Simulation summary

Crystal; Symmetry; Method; Remark; Result
SrCaGe2N4; I-4; HSE06; -; "calculated Eg^dir 3.88 eV; calculated fundamental gap including spin–orbit effects 3.88 eV"
LiAg3HfS4; P-43m; HSE06; -; "calculated Eg^dir 2.89 eV; calculated fundamental gap including spin–orbit effects 2.43 eV; calculated minimum direct band gap with spin-orbit coupling 2.81 eV"
K2RhBr2Cl4; I4/mmm; HSE06; -; calculated Eg^dir 0.59 eV
AgMn2InSe4; I-42m; HSE06; -; calculated Eg^dir 2.16 eV
CsZnRhF6; Imma; HSE06; -; "calculated Eg^dir 3.57 eV; calculated fundamental gap including spin–orbit effects 3.50 eV"
NaSrTbCl6; P-31c; HSE06; 4f levels left out; calculated Eg^dir 6.66 eV
NiAlAtO6; P4_2nm; r2SCAN+U; -; "calculated Eg^dir 0.19 eV; calculated fundamental gap including spin–orbit effects 0.23 eV"
Ba3Al10TiO20; C2/m; HSE06; -; "calculated Eg^dir 5.24 eV; calculated fundamental gap including spin–orbit effects 5.11 eV"
MgB3O3(OH)5·5H2O; P-1; HSE06; -; "calculated Eg^dir 7.24 eV; calculated fundamental gap including spin–orbit effects 7.10 eV"
AgPb(CO3)2; C2/c; HSE06; -; "calculated Eg^dir 1.49 eV; calculated fundamental gap including spin–orbit effects 1.34 eV"
Cs2Hg2GeI4; I4/mmm; r2SCAN+rVV10; -; "calculated Eg^dir 0.99 eV; calculated fundamental gap including spin–orbit effects 0.19 eV"
Na2Ca2US6; C2/m; HSE06; -; "calculated Eg^dir 2.42 eV; calculated fundamental gap including spin–orbit effects 2.24 eV; calculated minimum direct band gap with spin-orbit coupling 2.26 eV"